Calculated properties

[HSE06] AlGeO3 [P-31m]: theoretical energy gap = 5.04 eV
[HSE06] ScLiO2 [I4_1/amd, tetragonal]: theoretical energy gap = 5.75 eV
[r2SCAN] alpha-B2O3 [P3121]: theoretical energy gap = 7.35 eV; vs experiment: band gap 9.0 eV (α, hexagonal)
[GW (G0W0 from HSE06)] Cd3HgSe4 [P-43m, cubic]: theoretical energy gap = 1.41 eV
[r2SCAN] Cu3BiO6 [Cmmm, orthorhombic]: theoretical energy gap = 0.00 eV
[HSE06] PbTe [P6_3/mmc, hexagonal] (remark: without spin-orbit coupling): theoretical energy gap = 0.38 eV; vs experiment: PbTe (Fm-3m): band gap 0.32 eV (direct)
[HSE06] Bi2Au3Na3 [R-3m, rhombohedral]: theoretical energy gap = 0.00 eV
[PBE0] V3GaO8 [Cm, monoclinic]: theoretical energy gap = 2.97 eV